Q: What does r²SCAN give for Nd2MoO4(SeO3)2 in P-1 (at 600 K)?
A: The median mean free path of heat-carrying phonons is 11 nm, the median group velocity of heat-carrying phonons is 2.4 km s⁻¹ and the median relaxation time of heat-carrying phonons is 4.6 ps.

Q: What does r²SCAN give for AgIn(SeO4)2 in C2/m (at 300 K)?
A: The median mean free path of heat-carrying phonons is 3.0 nm, the median group velocity of heat-carrying phonons is 1.7 km s⁻¹ and the median relaxation time of heat-carrying phonons is 1.8 ps.

Task: estimate the r2SCAN+rVV10 result for Sr2Bi2O2Te3 in C2/m (T = 300 K).
Answer: median mean free path of heat-carrying phonons 13 nm, median group velocity of heat-carrying phonons 1.5 km s⁻¹ and median relaxation time of heat-carrying phonons 9.3 ps

Task: estimate the r²SCAN result for CaGa2S4 in Fddd (T = 600 K).
Answer: median mean free path of heat-carrying phonons 18 nm, median group velocity of heat-carrying phonons 2.8 km s⁻¹ and median relaxation time of heat-carrying phonons 5.5 ps

Q: What does r²SCAN give for MgAuF5 in P-1 (T = 300 K)?
A: The median mean free path of heat-carrying phonons is 12 nm, the median group velocity of heat-carrying phonons is 2.3 km s⁻¹ and the median relaxation time of heat-carrying phonons is 5.8 ps.

Q: What does r²SCAN give for Ca3Hf2ZrN6 in C2/m (T = 300 K)?
A: The median mean free path of heat-carrying phonons is 44 nm, the median group velocity of heat-carrying phonons is 3.7 km s⁻¹ and the median relaxation time of heat-carrying phonons is 11 ps.

Q: What does r2SCAN+U give for Ba2Fe2O5 in Imma (T = 300 K)?
A: The median mean free path of heat-carrying phonons is 8.2 nm, the median group velocity of heat-carrying phonons is 2.8 km s⁻¹ and the median relaxation time of heat-carrying phonons is 3.1 ps.

Q: What does r²SCAN give for Sc6IrO12 in R-3 (T = 300 K)?
A: The median mean free path of heat-carrying phonons is 47 nm, the median group velocity of heat-carrying phonons is 3.9 km s⁻¹ and the median relaxation time of heat-carrying phonons is 11 ps.

Q: What does r²SCAN give for Na2Zn2Si2O7 in Ama2 (T = 600 K)?
A: The median mean free path of heat-carrying phonons is 11 nm, the median group velocity of heat-carrying phonons is 3.0 km s⁻¹ and the median relaxation time of heat-carrying phonons is 3.6 ps.

Q: What does r²SCAN give for Mg4GeSi in P4/mmm (at 300 K)?
A: The median mean free path of heat-carrying phonons is 22 nm, the median group velocity of heat-carrying phonons is 3.3 km s⁻¹ and the median relaxation time of heat-carrying phonons is 6.4 ps.

Q: What does r²SCAN give for cubic Ti2C (T = 600 K)?
A: The median mean free path of heat-carrying phonons is 67 nm, the median group velocity of heat-carrying phonons is 4.5 km s⁻¹ and the median relaxation time of heat-carrying phonons is 16 ps.

Q: What does r²SCAN give for Ti5Si4 in Pnma (T = 300 K)?
A: The median mean free path of heat-carrying phonons is 50 nm, the median group velocity of heat-carrying phonons is 4.4 km s⁻¹ and the median relaxation time of heat-carrying phonons is 10 ps.

Task: estimate the r2SCAN+U result for Sr3Cr2O6 in I4/mmm (at 300 K).
Answer: median mean free path of heat-carrying phonons 19 nm, median group velocity of heat-carrying phonons 3.2 km s⁻¹ and median relaxation time of heat-carrying phonons 5.9 ps

Q: What does r²SCAN give for Ca6Sn2Ge in P-62m (T = 600 K)?
A: The median mean free path of heat-carrying phonons is 8.3 nm, the median group velocity of heat-carrying phonons is 2.5 km s⁻¹ and the median relaxation time of heat-carrying phonons is 2.7 ps.

Q: What does r2SCAN+rVV10 give for SiAsS in P-1 (T = 300 K)?
A: The median mean free path of heat-carrying phonons is 62 nm, the median group velocity of heat-carrying phonons is 3.0 km s⁻¹ and the median relaxation time of heat-carrying phonons is 18 ps.

Task: estimate the r2SCAN+rVV10 result for ZnIn2Te2Se2 in P1 (at 300 K).
Answer: median mean free path of heat-carrying phonons 79 nm, median group velocity of heat-carrying phonons 1.7 km s⁻¹ and median relaxation time of heat-carrying phonons 40 ps